| compound | space group | case | functional | remark | site energy at 0.9 Å from the fault center toward the anion face (cubic stacking) [eV] | relative energy of the site with local hexagonal stacking 1.6 Å from the fault midplane on the cation-face side [eV] | site energy at 3.5 Å from the fault center toward the anion face (cubic stacking) [eV] |
|---|---|---|---|---|---|---|---|
| hexagonal SiC | P6₃mc | N_Si at a single Shockley stacking fault (1SSF) of type (3,1) on (0001), 4H, Zhdanov indices toward the Si-face, defect charge +1, vs. its bulk cubic site on the low-energy side of the polar SF | HSE06 on r²SCAN geometries (VASP) | not checked against measurements; uncertain by about 0.005 eV from the potential step across the fault | 0.074 | 0.148 | -0.013 |